DFT results

amorphous Ga-Zn-O with Ga:Zn = 1:5, O atom (of a hydroxyl; neighbours Zn at 1.98 Å (which has 4 O), Zn at 2.07 Å (5 O), Zn at 2.40 Å (5 O); H at 0.977 Å; 0.98 Å from the defect) at interstitial H (charge +1; as a hydroxyl; nearest metals Zn at 2.4 Å, Zn at 2.5 Å, Zn at 2.6 Å, Zn at 2.8 Å and Zn at 2.8 Å), broadened by 1 eV, energy scale aligned to the experimental peak of ZnO
functional: LAK with a full core hole on r2SCAN geometries
remark: not checked against measurements; a learned potential made the glass
σ_peak (O K-edge absorption, 1st of 3 peaks): 1.31 Mb
O K-edge XANES peak height (absolute cross section, 2nd of 3 peaks): 0.55 Mb
σ_abs at the 3rd of 3 O K-edge peaks: 0.48 Mb

uncovered (0001) face of ruthenium, C atom (bonded to O and Co, and to 3 Ru of the surface) of intact adsorbed Co(CO)3(NO), coverage 0.99 × 10¹⁴ cm⁻²
functional: r2SCAN on r2SCAN+rVV10 geometries
remark: partly dissociated, with a bond stretched by over 18%
Bader charge on C in the ground state: 0.57 e
q_Bader(C) with the core hole (hole charge included): -0.14 e
change in adsorbate Bader electron population from the ground state to the core-hole state (overestimates electron transfer): 1.06

SiH2I2 on the Si-terminated IrSi(011) surface (axes b < a < c) with a precoverage of 7.6 Si per nm², cell cross-section 1.57 nm^2
functional: RPBE//rev-vdW-DF2
remark: the same calculation in rev-vdW-DF2 missed its lab check on clean surfaces; an adsorbed state may be short-lived; it may split as it lands; it binds differently on the clean surface
ΔΔE_ads vs. clean surface (positive = weaker binding): 0.01 eV

clean bixbyite In2O3(111) surface, etch step *OH + *OH → *O + H2O(g) (H2O forming from OH and a neighbouring OH; once the site has reacted with 2 HCl), supercell cross-section 1.78 nm²
functional: HSE06-D3(BJ)//r2SCAN+rVV10
remark: not checked against measurements; the initial surface may have a lower form; the product is barely a minimum
ΔE_rxn to the adsorbed (pre-desorption) products: 1.49 eV